DFT results

0.25 ML O(hcp)/Ru(0001)-(2×2), I atom (bonded to H, and to Ru of the surface) of intact adsorbed HI, coverage 0.99 per nm² by r2SCAN ΔSCF on r2SCAN+rVV10 geometries (remark: its lab check passed, but had no case like this; at best metastable, as a reacted form is lower) → I 3d5/2 core-level binding energy (CLBE, Fermi-level reference, aligned to one measured peak) 620.76 eV
clean NiSi(010) (Pnma setting, b the shortest axis), I atom (bonded to Ti, and to Si of the surface) of intact adsorbed TiI4, coverage 0.89 per nm² by r2SCAN ΔSCF on r2SCAN+rVV10 geometries (remark: its lab check passed, but had no case like this; the thin slab distorts; the surface is metastable, as it has a lower form; partly dissociated, with a bond stretched by over 18%; at best metastable, as a reacted form is lower) → I 3d5/2 core-level binding energy (CLBE, Fermi-level reference, aligned to one measured peak) 619.18 eV
bixbyite In2O3 exposing an adsorbate-free (111) plane, I atom (in H2ISi; bonded to Si) of reacted SiH2I2 (split into H2ISi (on O) and I (on In)), coverage 0.56 per nm² by HSE06 ΔSCF on r2SCAN+rVV10 geometries (remark: its lab check passed, but had no case like this; other products may be lower) → I 3d5/2 binding energy (referenced to the vacuum level of the adsorbate-free surface, calibrated to one measured line) 626.17 eV
uncovered (111) face of palladium, I atom (bonded to 3 Pd of the surface; one of 2 alike) of reacted SiH2I2 (split into SiH (on Pd), H (on Pd) and 2 × I (on Pd)), coverage 0.95 per nm² by PBEsol ΔSCF on r2SCAN+rVV10 geometries (remark: its lab check passed, but had no case like this; other products may be lower) → I 3d5/2 core-level binding energy (CLBE, Fermi-level reference, aligned to one measured peak) 619.34 eV
bare Co(0001), I atom (bonded to 3 Co of the surface) of reacted HI (split into I (on Co) and H (on Co)), coverage 1.19 per nm² by RPBE ΔSCF on r2SCAN+rVV10 geometries (remark: its lab check passed, but had no case like this; other products may be lower) → I 3d5/2 core-level binding energy (CLBE, Fermi-level reference, aligned to one measured peak) 619.66 eV